Calculated properties

At the HSE level, the (11-20) surface of SrCuBi (R3m) (9.1 Å film) (remark: doubtful: it includes the strain energy of another functional's geometry) shows a surface energy of 0.6 J/m².
At the HSE level, the cubic W-Rh compound WRh3(311) surface (Pm-3m, No. 221) (d_slab = 10.4 Å) (remark: doubtful: it includes the strain energy of another functional's geometry) shows a surface energy of 2.9 J/m².